Crystal; Space group; Case; Theory; Remark; Result
LaCl3 (bulk); P63/m; etch reaction LaCl3(s) + 3 Hdmae(g) → La(dmae)3(g) + 3 HCl(g) (dmae = 2-dimethylaminoethoxide); HSE06-D3(BJ)//r2SCAN+rVV10; only r2SCAN+rVV10 has a lab check's verdict; overall reaction energy per atom removed 4.21 eV
amorphous SiO2 with 4.1 F per nm²; -; etch step (*O)3SiF + CF2(g) → (*O)2SiF-CF2-*O (CF2 inserting into the Si-O back bond), at a site with one Si that starts bonded to F at 1.56, O at 1.61, O at 1.62 and O at 1.64 Å, whose 1.62 Å bond breaks, 1.45 nm² cell; transition-state theory on RPBE//r2SCAN+rVV10; "r2SCAN+rVV10 missed its lab check on barriers; one patch of a glass that a learned potential made; one site of one small amorphous model; the surface is metastable, as it has a lower form"; "log10 of the rate of crossing the barrier in s⁻¹ (from the gas at 1 Torr, per free site, 25 °C) -12.7; log10 of the rate of crossing the barrier in s⁻¹ (from the gas at 1 Torr, per free site, 250 °C) -6.9; log10 of the rate of crossing the barrier in s⁻¹ (from the gas at 1 Torr, per free site, 600 °C) -3.6"
orthorhombic PdSi; Pnma; self-supporting film (orientation (010), thickness 0.86 nm), 5-layer slab; r2SCAN meta-GGA; -; "relaxed interlayer spacing (layers 1 and 2 from the top) 1.563 Å; relaxed interlayer spacing (layers 2 and 3 from the top) 1.720 Å; relaxed interlayer spacing (layers 3 and 4 from the top) 1.720 Å"
(001)Si/Al2O3 structure; -; "O atom (bonded to 3 Al at 1.76 to 1.99 Å; 2.4 Å from the defect's centre; 5.1 Å into the amorphous Al2O3 from the interface) at an O vacancy (charge 0; 6.7 Å into the amorphous Al2O3 from the interface) in a stack"; PBEsol ΔSCF on HSE06 geometries; "atoms' shifts narrowly missed their lab check; one small model of the interface; includes a wider rearrangement of the stack"; "core-level O 1s binding-energy shift (relative to the same atom without the defect) 0.02 eV; initial-state part of the O 1s shift (relative to the same atom without the defect) 0.08 eV; final-state (screening) part of the O 1s shift (relative to the same atom without the defect) -0.06 eV"
bixbyite In2O3; -; oxygen interstitial complexed with substitutional molybdenum on the indium site (O_i–Mo_In), charge 0, spin 1/2, on the In site with 6 O at a mean 2.19 Å, about C1 symmetry, nucleus: In with 6 O at 2.13 to 2.24 Å, 3.42 Å from the atom with the most spin; HSE06 hybrid DFT; the isotropic part lacks core polarization; "isotropic ¹¹⁵In hyperfine coupling a 176 MHz; axial ¹¹⁵In hyperfine coupling b (A∥ = a + 2b) 3.02 MHz"
bare Ir(111); -; "N atom (in C4H12N2Si; bonded to 2 C and Si, and to Ir of the surface) of reacted SiH2(NMe2)2 (split into C4H12N2Si (on Ir) and 2 × H (on Ir)), coverage 0.98 per nm²"; r2SCAN on r2SCAN+rVV10 geometries; other products may be lower; "Bader charge of N (ground state) -1.39 e; Bader charge of N (with the core hole, counting its charge) -1.28 e; adsorbate's gain of Bader electrons with the core hole (which overstates the charge transfer) 0.71"
diffusion of the O self-interstitial along the (120) twin boundary in monoclinic HfO2; -; charge -2; DFT (PBEsol); "the same calculation in r2SCAN missed its lab check; no finite-size charge correction"; migration barrier (along [001]) 0.33 eV
non-crystalline Ga-Zn oxide of metal composition Ga:Zn = 1:5; -; "O atom (bonded to 4 Zn; 3.39 Å from the defect) at an O vacancy holding one H (charge +1; as H on metal; the missing O was bonded to 1 Ga and 2 Zn; nearest metals Ga at 1.7 Å, Zn at 1.9 Å, Zn at 2.1 Å, Ga at 3.2 Å and Zn at 3.2 Å)"; r2SCAN meta-GGA; "not checked against measurements; a learned potential made the glass; without the cell's charged background, about 0.2 eV higher per unit of positive charge; with the core hole its sign may differ"; "initial-state O 1s binding-energy shift (relative to its element's mean in the defect-free film) -0.38 eV; initial-state O 1s binding-energy shift (relative to the same atom without the defect) 0.19 eV"
non-crystalline In-Ga oxide of metal composition In:Ga = 1:5; -; O atom (neighbours Ga at 1.83 Å (which has 4 O), Ga at 1.88 Å (4 O), Ga at 2.14 Å (5 O)), non-defective cell, melt-quench realization 2, spectrum broadened by 1 eV, photon energies calibrated using the experimental ZnO peak; r2SCAN with a full core hole; "such values missed their lab check; a learned potential made the glass"; "onset of the O K-edge absorption (where the cross-section reaches 0.25 Mb) 532.42 eV; centroid of the O K-edge absorption (over 528 to 548 eV) 538.55 eV; peak energy of the O K-edge absorption (1st of 2 peaks) 534.8 eV; peak energy of the O K-edge absorption (2nd of 2 peaks) 538.9 eV"
non-crystalline In-Ga oxide of metal composition In:Ga = 1:1; -; O atom (bonded to 3 In and 1 Ga at 2.00 to 2.19 Å), pristine, quenched model 5; HSE06 on r2SCAN geometries; "such values missed their lab check; a learned potential made the glass"; quadrupole coupling C_Q of ¹⁷O 2.20 MHz
aqueous conversion of [Fe(C2H3O2)2(H2O)4] (octahedral, quintet, ligand bound by 2 carboxyl O) to [Fe(C2H3O2)2(H2O)2] (octahedral, quintet, ligand bound by 4 carboxyl O); -; "balanced by liquid water; ligand, in any protonation state: acetate"; PBE0-D3(BJ)/SMD//B3LYP-D4 with no outer waters; not checked against measurements; standard Gibbs energy change at 25 °C -0.4 kJ/mol
non-crystalline Ga-Zn oxide of metal composition Ga:Zn = 1:1; -; "O atom (bonded to 3 Ga; 2.60 Å from the defect) at an O vacancy (charge +2; the missing O was bonded to 2 Ga and 1 Zn; nearest metals Ga at 3.0 Å, Zn at 3.0 Å, Ga at 3.0 Å, Ga at 3.0 Å and Ga at 3.7 Å)"; r2SCAN meta-GGA; "not checked against measurements; a learned potential made the glass; includes a lasting rearrangement of the glass; without the cell's charged background, about 0.2 eV higher per unit of positive charge; with the core hole its sign may differ"; "initial-state O 1s binding-energy shift (relative to its element's mean in the defect-free film) 0.86 eV; initial-state O 1s binding-energy shift (relative to the same atom without the defect) 0.11 eV"
the gas-phase dissociative ionization e⁻ + YCl2(NHtBu) → YCl2⁺ + NHtBu + 2 e⁻; -; -; r2SCAN-D4//ωB97X-D3(BJ); not checked against measurements; thermochemical threshold energy at 0 K 10.46 eV
Ga vacancy with added 2 H near the interface of Al2O3 on As-terminated In0.5Ga0.5As(001); -; top interface Al2O3/In0.5Ga0.5As(001) with As termination, no. 1, 5.4 Å on the In0.5Ga0.5As side; HSE06 hybrid DFT; "one site in one model; the defect moves or rebonds away from this site; not checked against measurements"; "binding energy (positive if bound) relative to 2 free H atoms (charge +1 before and after) 4.56 eV; binding energy (positive if bound) relative to 2 free H atoms (charge 0 before and after) 5.35 eV; binding energy (positive if bound) relative to 2 free H atoms (Fermi level at the VBM of In0.5Ga0.5As) 4.56 eV; binding energy (positive if bound) relative to 2 free H atoms (Fermi level at mid-gap of In0.5Ga0.5As) 5.02 eV; binding energy (positive if bound) relative to 2 free H atoms (Fermi level at the CBM of In0.5Ga0.5As) 5.54 eV"
(CH3)2NNH2 adsorbed on Mo(110) precovered with 1.7 C6H6 per nm²; -; 1.75 nm² cell; optB88-vdW//rev-vdW-DF2; the same calculation in rev-vdW-DF2 missed its lab check on clean surfaces; adsorption energy (negative if bound) -1.43 eV
N on Si's site near the interface of pseudomorphic Si0.75Ge0.25 on Si(001); -; d = 2.4 Å from interface 1 into Si0.75Ge0.25, NN: 4 Si; HSE06 hybrid DFT; "one site in one model; this method missed its lab check"; isotropic Si-29 hyperfine coupling of the atom with the most spin (charge state 0) -250.7 MHz